According to SCAN, orthorhombic Cd3S2Se [Imm2] has a calculated Eg (direct) of 1.203 eV. According to DFT-PBEsol, a (0 0 1) slab of moganite (silica) (d_slab = 3.4 Å) has an ionisation energy of 8.4 eV. When SiO2 (amorphous) is measured, the ionisation energy is 9.4 eV. According to optB88-vdW, a neutral Ge vacancy in Ta4GeC3 [P-43m] (64-atom cell, from the pure elements) (remark: doubtful: it includes the strain energy of another functional's geometry) has an E_f of 1.6 eV. According to rev-vdW-DF2, a (1 1 0) slab of cubic LiPdGa2 [Fm-3m] (d_slab = 4.4 Å) (remark: doubtful: it includes the strain energy of another functional's geometry) has an E_surf of 0.9 J m-2.